Computed values

Compound & Case & Functional & Remark & Result \\
\hline
F_O in amorphous In-Ga-Zn-O (In:Ga:Zn = 1:2:1) & at an O site originally bonded to Ga at 1.82 Å, Ga at 1.85 Å, Ga at 2.09 Å, Fermi level at the conduction band minimum, against ½F2 and ½O2 & HSE06 & a learned potential made the glass; not checked against measurements; one site in one model & formation energy at charge +1 -0.54 eV \\
Cl-doped amorphous In-Ga-O (one Cl_O, In:Ga = 1:1) & at an O site originally bonded to Ga at 1.88 Å, Ga at 1.90 Å, In at 2.18 Å, Fermi level at the conduction band minimum, against ½Cl2 and ½O2 & HSE06 (relaxed in HSE06) & a learned potential made the glass; not checked against measurements; one site in one model; may include the glass's own relaxation & formation energy at charge +1 2.47 eV; formation energy at charge -1 3.96 eV \\
CHCHCH adsorbate on the silicon-terminated (112) face of tetragonal-phase MoSi₂ & - & RPBE//rev-vdW-DF2 & the same calculation in rev-vdW-DF2 missed its lab check & reaction energy of formation from gaseous CH₄ and gaseous H₂ 4.06 eV \\
CH₂NH₂(ads) on Al-terminated CuAl₂(001), θ phase & - & optB88-vdW//rev-vdW-DF2 & the same calculation in rev-vdW-DF2 missed its lab check & energy of formation from CH₄(g), NH₃(g) and H₂(g) 0.23 eV \\
N_O in amorphous In-Ga-Zn-O (In:Ga:Zn = 1:3:2) & at an O site originally bonded to Ga at 1.82 Å, Ga at 1.83 Å, Zn at 1.99 Å, Fermi level at the conduction band minimum, against ½N2 and ½O2 & r²SCAN & a learned potential made the glass; not checked against measurements, and a related check on crystals missed; one site in one model & formation energy at charge +1 5.81 eV; formation energy at charge -1 3.78 eV \\
interstitial O in a non-crystalline In-Ga-Zn mixed oxide (In:Ga:Zn = 1:3:6 by moles of metal) & at a site where it rests at charge 0 as a peroxide ion, with O bonded to Ga at 1.95 Å, Zn at 2.00 Å, Zn at 2.23 Å, and O bonded to In at 2.31 Å, In at 2.36 Å, Fermi level at the conduction band minimum, against ½O2 & r²SCAN & a learned potential made the glass; not checked against measurements, and a related check on crystals missed; one site in one model; includes a lasting rearrangement of the glass & formation energy at charge -2 -0.93 eV \\
Ru(dmbd) adsorbed on Ru(0001) & dmbd: 2,3-dimethylbutadiene & RPBE//rev-vdW-DF2 & the same calculation in rev-vdW-DF2 missed its lab check & formation energy relative to Ru(s), CH₄(g) and H₂(g) 6.44 eV \\
fluorine substituting for oxygen in amorphous InGaZnO₄ generated with a cooling rate of 3 K/ps & at an O site originally bonded to Zn at 1.99 Å, In at 2.03 Å, In at 2.05 Å, Fermi level at the conduction band minimum, against ½F2 and ½O2 & r²SCAN & a learned potential made the glass; not checked against measurements; one site in one model; the ion has left its site, so it's more like an interstitial near a neutral vacancy & formation energy at charge -1 0.39 eV \\